(109)[010] symmetric tilt GB in C11b-structure WSi2 by r2SCAN -> closest Si-Si approach 2.27 Å, minimum Si-W distance 2.34 Å, closest W-W approach 3.09 Å
Si (Fd-3m, cubic), ordered substitutional alloy with As occupying 1/8 of the Si sites, neutral Si7As supercell, space group P-43m, (111)[11-2] shear, all other stress components relaxed by r2SCAN -> minimum Si–Si distance at maximum stress among atoms that are neighbors in the unstrained crystal 2.33 Å, largest separation of initially neighboring silicon atoms at the highest stress reached 2.46 Å, d_min(Si–As) at peak stress (neighbor pairs of the unstrained lattice) 2.41 Å, maximum Si–As bond length at peak stress (bonds as defined in the unstrained crystal) 2.53 Å
cubic CoSi2 (Fm-3m, cubic), CaF2-type, tensile loading along [111] at a fixed hydrostatic tensile stress of 2 GPa, remaining stresses relaxed, σ and ε referenced to the hydrostatic state by r2SCAN (remark: the structure may change to another form before the highest stress; past the first instability in r2SCAN) -> minimum Si–Si distance at maximum stress among atoms that are neighbors in the unstrained crystal 2.54 Å, largest separation of initially neighboring silicon atoms at the highest stress reached 3.27 Å, d_min(Co–Si) at peak stress (neighbor pairs of the unstrained lattice) 2.41 Å, maximum Co–Si bond length at peak stress (bonds as defined in the unstrained crystal) 2.80 Å
(311) twin in C54-type TiSi2, cell setting with a < b < c by r2SCAN -> closest Si-Si approach 2.40 Å, minimum Si-Ti distance 2.47 Å, closest Ti-Ti approach 3.13 Å